DFT results

* Hg2MgS2Se [#156], (11-20) surface plane, 4.2 Å film: DFT-PBE ionization potential (IP) 5.94 eV
* As2S3, neutral S vacancy (site 2 of 2) in a sheet, 30-atom cell: DFT-PBE (remark: doubtful) ionization potential (IP) 5.82 eV
* InMo3Te3 [#176], (0001) surface plane, 9.1 Å film: DFT-PBEsol ionization potential (IP) 4.52 eV
* PtSSe, 2D form: DFT-PBEsol (remark: doubtful) ionization potential (IP) 5.56 eV